Calculated properties

| Formula | Symmetry | Method | Result |
|---|---|---|---|
| ZrNb3 | Cmcm | r2SCAN | n(Zr 4d) per atom summed over filled states 3.0; occupied Zr 4d band centre relative to EF -1.57 eV; n(Nb 4d) per atom summed over filled states 4.3; occupied Nb 4d band centre relative to EF -1.61 eV |
| ThFe4P2 | Pnnm | r2SCAN | n(Th 6d) per atom summed over filled states 3.1; occupied Th 6d band centre relative to EF -3.39 eV; n(Th 5f) per atom summed over filled states 0.7; occupied Th 5f band centre relative to EF -2.06 eV; n(Fe 3d) per atom summed over filled states 6.8; occupied Fe 3d band centre relative to EF -2.61 eV |
| Ti5Nb2Au | I4/mmm | r2SCAN | n(Ti 3d) per atom summed over filled states 2.9; occupied Ti 3d band centre relative to EF -1.25 eV; n(Nb 4d) per atom summed over filled states 4.6; occupied Nb 4d band centre relative to EF -1.47 eV; n(Au 5d) per atom summed over filled states 9.4; occupied Au 5d band centre relative to EF -5.59 eV |
| Ce2AlGe6 | C2/m | r2SCAN | n(Ge 4s) per atom summed over filled states 1.3; occupied Ge 4s band centre relative to EF -8.84 eV; n(Ge 4p) per atom summed over filled states 2.7; occupied Ge 4p band centre relative to EF -3.39 eV |
| Y3Cu4Ge2Si2 | Immm | r2SCAN | n(Y 4d) per atom summed over filled states 2.2; occupied Y 4d band centre relative to EF -2.70 eV; n(Cu 3d) per atom summed over filled states 9.7; occupied Cu 3d band centre relative to EF -3.34 eV; n(Ge 4s) per atom summed over filled states 1.4; occupied Ge 4s band centre relative to EF -8.94 eV |
| NaLiThBr6 | P-31c | r2SCAN+rVV10 | n(Th 6d) per atom summed over filled states 2.1; n(Th 5f) per atom summed over filled states 0.6; Th 5f-band center vs. VBM (occupied states) -0.72 eV; n(Br 4p) per atom summed over filled states 5.4; Br 4p-band center vs. VBM (occupied states) -1.09 eV |
| C10H3Cl6NO | P21 | r2SCAN+rVV10 | n(C 2p) per atom summed over filled states 2.5; C 2p-band center vs. VBM (occupied states) -5.66 eV; n(H 1s) per atom summed over filled states 0.6; H 1s-band center vs. VBM (occupied states) -7.19 eV; n(O 2p) per atom summed over filled states 4.6; O 2p-band center vs. VBM (occupied states) -5.78 eV |
| Ti4Pd5Ag | P4/mmm | r2SCAN | n(Ti 3d) per atom summed over filled states 2.8; occupied Ti 3d band centre relative to EF -1.87 eV; n(Pd 4d) per atom summed over filled states 9.2; occupied Pd 4d band centre relative to EF -3.62 eV; n(Ag 4d) per atom summed over filled states 9.9; occupied Ag 4d band centre relative to EF -4.53 eV |
| Tm6CoBi2 | P-62m | r2SCAN+rVV10 | n(Tm 5d) per atom summed over filled states 2.1; occupied Tm 5d band centre relative to EF -1.77 eV; n(Co 3d) per atom summed over filled states 7.8; occupied Co 3d band centre relative to EF -1.82 eV; n(Bi 6s) per atom summed over filled states 1.6; occupied Bi 6s band centre relative to EF -11.51 eV |
| ZrNi4Ga | F-43m | r2SCAN | n(Zr 4d) per atom summed over filled states 3.2; occupied Zr 4d band centre relative to EF -3.15 eV; n(Ni 3d) per atom summed over filled states 8.8; occupied Ni 3d band centre relative to EF -2.26 eV; n(Ga 4s) per atom summed over filled states 1.3; occupied Ga 4s band centre relative to EF -7.51 eV |
| BiZnF5 | C2/c | r2SCAN | n(F 2p) per atom summed over filled states 5.7; F 2p-band center vs. VBM (occupied states) -3.18 eV |
| Sn5Po6 | C2/m | r2SCAN+rVV10 | n(Sn 5s) per atom summed over filled states 1.8; occupied Sn 5s band centre relative to EF -6.56 eV; n(Sn 5p) per atom summed over filled states 2.1; occupied Sn 5p band centre relative to EF -3.30 eV; n(Po 6p) per atom summed over filled states 4.1; occupied Po 6p band centre relative to EF -2.54 eV |